First-principles data

r2SCAN+rVV10 gives rhombohedral SrSn2As2 (0001) grown on face-centered cubic Pt (111) a work of separation of 2.24 J/m², a shortest distance across of 2.52 Å and a contact potential of -2.08 eV.

r2SCAN+rVV10 predicts that trigonal SrMg2Sb2 (0001) grown on tetragonal PbTiO3 (100) has a work of separation of 1.33 J/m², a shortest distance across of 2.04 Å and an interface dipole of 0.394 eV.

r2SCAN+rVV10 predicts that P63/mmc BaAgSb(0001) on F-43m CdTe(111)B, fit 3 has a work of separation of 1.28 J/m², a shortest distance across of 2.86 Å and an interface dipole of -2.12 eV.

r2SCAN+rVV10 gives MoSi2-type OsAl2 (001) grown on cubic BaS (100), lattice match 2 a work of separation of 0.824 J/m², a shortest distance across of 2.48 Å and an interface dipole of 1.09 eV.

r2SCAN+rVV10 gives MAX-phase Ti2GaN (0001) grown on cubic LaRu2 (111) a work of separation of 3.42 J/m², a shortest distance across of 2.45 Å and a contact potential of 2.84 eV.

r2SCAN+rVV10 predicts that Im-3m V(110) on R-3m Bi(0001), fit 2 has a work of separation of 1.55 J/m², a shortest distance across of 2.70 Å and a contact potential of 0.713 eV.

r2SCAN+rVV10 predicts that face-centered cubic Au (111) grown on orthorhombic Cs2S3 (110) (remark: this method failed a lab check: work of separation) has a work of separation of 0.580 J/m².

r2SCAN+rVV10 gives orthorhombic LaInO3 (110) grown on hexagonal ZnO (11-20) a work of separation of 1.69 J/m², a shortest distance across of 1.92 Å and an interface dipole of -0.527 eV.

r2SCAN+rVV10 gives R-3m Sb(0001) on Im-3m Mo(110), fit 2 a work of separation of 1.82 J/m², a shortest distance across of 2.75 Å and a contact potential of -0.332 eV.

r2SCAN+rVV10 predicts that hexagonal Ru (10-10) grown on tetragonal KN3 (112) (remark: this method failed a lab check: work of separation) has a work of separation of 0.896 J/m².

r2SCAN+rVV10 gives hexagonal NdGa2 (10-12) grown on trigonal BaMg2P2 (10-11) (remark: this method failed a lab check: work of separation) a work of separation of 1.09 J/m².

r2SCAN+rVV10 predicts that tetragonal CuInS2 (110) grown on cubic LaAlO3 (110) has a work of separation of 1.28 J/m², a shortest distance across of 2.26 Å and an interface dipole of 0.748 eV.

r2SCAN+rVV10 predicts that tetragonal WSi2 (101) grown on orthorhombic Mo2C (101) has a work of separation of 3.93 J/m², a shortest distance across of 1.98 Å and a contact potential of 0.784 eV.

r2SCAN+rVV10 predicts that rhombohedral LaSb5O12 (10-14) grown on cubic SrZrO3 (110) has a work of separation of 1.50 J/m², a shortest distance across of 1.88 Å and an interface dipole of 0.0510 eV.

r2SCAN+rVV10 predicts that hexagonal LiPd (10-10) grown on hexagonal BaAg5 (10-10), lattice match 3 has a work of separation of 2.14 J/m², a shortest distance across of 2.52 Å and a contact potential of 0.352 eV.

r2SCAN+rVV10 gives HfO2 (011) (Pbca) grown on tetragonal Sr3SiO5 (110) a work of separation of 1.96 J/m², a shortest distance across of 1.87 Å and an interface dipole of 1.64 eV.